La4Ni6Pt2SiGe7 in I-42m | SevenNet-0 (machine-learned potential) | bulk elastic modulus 117 GPa